DFT results

According to DD-r2SCAN, Sn on Hf's site next to interstitial Li in monoclinic HfO2 (P21/c) (net spin 1 μB at charge 0 and 0 μB at charge -1, in a metastable form at charge 0) (remark: one charge is never the lowest (negative U); such values missed their lab check) has a vertical emission energy if radiative (electron capture at charge 0) of 0.83 eV and a vertical photoionization energy (electron release from charge -1) of 3.26 eV.